Computed values

Q: What does HISS give for a neutral Mg-on-Y antisite (Mg_Y) in tetragonal MgY2ScC (P4/mmm) (40-atom cell)?
A: The electronic density of states near the Fermi level (within about 0.4 eV) is 0.572 states/eV per atom.

Task: estimate the sX-LDA result for a (10-10) slab of rhombohedral zinc hexafluorostannate (ZnSnF6) (R-3) (7.6 Å film).
Answer: computed band gap E_g 4.33 eV

Q: What does r2SCAN+rVV10 give for TiTe (Pnma) (remark: doubtful: it includes the strain energy of another functional's geometry)?
A: The E_f is -0.80 eV/atom.

Task: estimate the PBEsol+SOC result for a (010) slab of monoclinic cerium niobate (CeNbO4) (C2/c) (5.6 Å film).
Answer: magnetic moment per atom 0.16 μB/atom

Q: What does r2SCAN+D3(BJ)-ATM give for O substituting for F (next to 4 Rb) in Rb3PdF5 (P4/mbm) (1 in 20)?
A: The total magnetic moment per cell is 1 Bohr magnetons and the max. atomic spin moment m_s is 0.965 Bohr magnetons.

Task: estimate the DFT-HSE06 result for monoclinic Sr2CaLaTe4 (P2/m).
Answer: isotropic aggregate V_S 2.172 km s⁻¹ and θ_D from elastic constants 219.6 K

Task: estimate the HSE06+D3(BJ) result for an isolated sheet of orthorhombic SnTeS4 (Pmn21) (4 layers).
Answer: electron affinity (EA) 4.93 eV

Q: What does DFT-r2SCAN give for orthorhombic LaGaSe2 (Cmcm)?
A: The electronic density of states near the Fermi level (within about 0.2 eV) is 0.140 states/eV per atom.

Task: estimate the DFT-PBEsol result for Lu substituting for Y (next to 4 P) in Y4AsP2 (P21/m) (1 in 16).
Answer: energy of substitution 0.32 eV

Task: estimate the PBEsol+D3 result for the orthorhombic BaSrCdPBi (110) surface (Cmc21) (13.3 Å film).
Answer: electron affinity (EA) 2.28 eV

Q: What does DFT-PBEsol give for the hexagonal CuAuO2 (10-10) surface (P63/mmc) (10.3 Å film)?
A: The electronic density of states near the Fermi level (within about 0.2 eV) is 0.601 states/eV per atom and the max. atomic spin moment m_s is 0.000 Bohr magnetons.

Task: estimate the DFT-r2SCAN result for a thin film exposing the (100) face of BaSrAu4 (about 7 Å thick ({11-20} on the underlying hexagonal axes)).
Answer: electronic density of states near the Fermi level (within about 0.2 eV) 0.269 states/eV per atom

Task: estimate the r2SCAN+D3(BJ) result for a neutral Br-site vacancy (V_Br) in monoclinic antimony sulfobromide (SbSBr) (C2/m) (36-atom cell, from the pure elements).
Answer: formation enthalpy 2.61 eV

Task: estimate the AM05 result for the trigonal Mg2HgZnTe4 (11-20) surface (P3m1) (4.5 Å film).
Answer: VBM depth below vacuum 5.57 eV

Q: What does DFT-HSE06 give for a neutral Mg-on-Cr antisite (Mg_Cr) in rhombohedral Mg2Cr3GaS8 (R-3m) (28-atom cell) (remark: not the ground state)?
A: The computed widest gap in the density of states around E_F is 1.651 eV, the computed energy separation between the highest filled and lowest empty states is 0.000 eV, the total magnetic moment per cell is 14 Bohr magnetons and the max. atomic spin moment m_s is 3.067 Bohr magnetons.

Task: estimate the EAM (force field) result for monoclinic Pt2Co3NiCu6 (Cm).
Answer: Voigt–Reuss–Hill shear modulus 56.76 GPa, Young's modulus E in the Hill approximation 153.0 GPa, maximum zone-centre phonon frequency ω_max of the modelled cell 290.1 cm-1, ΔH_mix relative to PtNi2Cu3 (Amm2) and PtCo2Cu3 (Amm2) 0.224 meV per atom, isotropic Poisson ratio (VRH) 0.348 and polycrystalline longitudinal sound velocity 4.510 km s⁻¹

Task: estimate the DFT-PBEsol result for monoclinic LaAuAl2 (C2/m).
Answer: atomic volume 21.9 Å3/atom

Task: estimate the DFT (LDA) result for tetragonal Ba4PBiO (I4mm) (remark: doubtful: it includes the strain energy of another functional's geometry).
Answer: E_f -1.67 eV/atom

Task: estimate the DFT-PBEsol result for a neutral Si-site vacancy (V_Si) in tetragonal LaPd2Al4Si (P4/nmm) (32-atom cell).
Answer: electronic density of states near the Fermi level (within about 0.4 eV) 0.392 states/eV per atom

Q: What does DFT (LDA) give for monoclinic PtTeCl2 (P21/m)?
A: The computed widest gap in the density of states around E_F is 1.234 eV and the computed energy separation between the highest filled and lowest empty states is 1.234 eV.

Q: What does DFT-HSE06 give for Hg substituting for Cd (Hg_Cd) (next to 3 S and 1 Se) in rhombohedral Cd6S4SeTe (R3) (1 in 12)?
A: The energy of substitution is 1.05 eV.

Q: What does DFT-PBEsol give for the tetragonal YFe4Sn6 (001) surface (I-42m) (4.7 Å film)?
A: The magnetic moment per atom is 0.90 μB/atom.

Q: What does DFT-HSE06 give for the hexagonal Ag2V3S6Te (10-10) surface (P-62m) (4.7 Å film)?
A: The computed band gap E_g is 0.00 eV.

Task: estimate the MACE-MPA-0 (machine-learned potential) result for the hexagonal TiMnGaC (10-10) surface (P63mc) (5.1 Å film).
Answer: surface energy σ 2.21 J m-2